Computed values

We ran OFR2 on Ag2 Ga2 S3 Te1 (C2) (-1.5% (010) biaxial strain) and found that its volume per atom is 22.7 Å³/atom.